Simulation summary

formula, space group, functional, formation energy [eV per atom], measured
HfI6Li2, "P-31m, trigonal", r²SCAN+rVV10, -1.14, -
AlBaI7Zn, "P1, triclinic", r²SCAN+rVV10, -1.09, -
Li2NO2V, "C2221, orthorhombic", r²SCAN+rVV10, -2.04, -
N3SrVZn, "Cc, monoclinic", BEEF-vdW, -0.74, -
O4SZn, "I-4, tetragonal", r²SCAN, -1.55, O4SZn (Pnma): formation enthalpy = -983 kJ/mol (298 K)
GeO10UV2, "C2/c, monoclinic", r²SCAN, -2.57, -
As2AuTl, "C2/m, monoclinic", r²SCAN, -0.07, -
NiAuZn, P4mm, r²SCAN, -0.14, -
defect chalcopyrite CdGa2S4, I-4, HSE, -0.82, -
K2PdH4, I4/mmm, rev-vdW-DF2, -0.31, -
F4Hg2Sr, "R-3m, rhombohedral", r²SCAN, -2.54, -
Be2Ru, "P-62m, hexagonal", r²SCAN, 0.02, -